DFT results

compound  symmetry  theory  states at the Fermi level [per eV per atom]
Al₄IrRh  C2/m, #12  r2SCAN meta-GGA  0.19
GaCaAs  Pnma, #62  r2SCAN meta-GGA  0.075